* gaseous C2N2, name: cyanogen: G0W0@ωB97X-D3(BJ)//ωB97X-D3(BJ) (remark: not checked against measurements) binding energy of occupied level 5, counted from the highest, with levels of like energy grouped 24.0 eV, binding energy of occupied level 6, counted from the highest, with levels of like energy grouped 30.2 eV, binding energy of occupied level 7, counted from the highest, with levels of like energy grouped 30.8 eV
* gaseous N2H2, name: diazene: G0W0@ωB97X-D3(BJ)//ωB97X-D3(BJ) (remark: not checked against measurements) binding energy of occupied level 5, counted from the highest, with levels of like energy grouped 23.3 eV, binding energy of occupied level 6, counted from the highest, with levels of like energy grouped 32.5 eV